{"formula": "monoclinic HfO2", "sg": "P2_1/c", "case": "magnesium-carbon pair (Mg(Hf)–C(O)), charge -1, spin 1/2, on the O site with 3 Hf at a mean 2.08 Å, about C1 symmetry, nucleus: Hf with 7 O at 2.03 to 2.23 Å, 3.08 Å from the atom with the most spin", "xc": "HSE06 hybrid DFT", "remark": "this charge is never the stable one; the isotropic part lacks core polarization", "hafnium-177 hyperfine interaction tensor eigenvalue closest to zero [MHz]": 31.1, "¹⁷⁷Hf HFC principal value A_ii (second largest in magnitude) [MHz]": 31.2, "largest-magnitude principal value of the ¹⁷⁷Hf hyperfine tensor [MHz]": 36.8}
{"formula": "amorphous Ga-Zn-O with Ga:Zn = 5:1", "case": "H atom (no metal; nearest O at 2.08 and 2.44 Å) with the most spin in its sphere at interstitial H (charge 0; as unbonded H; nearest metals Zn at 2.4 Å, Ga at 2.6 Å, Ga at 2.7 Å, Ga at 2.7 Å and Ga at 2.8 Å)", "xc": "LAK on r2SCAN geometries", "remark": "a learned potential made the glass; this form is never the stable one in HSE06", "s-orbital spin population in the atom's PAW sphere [electrons]": 0.331}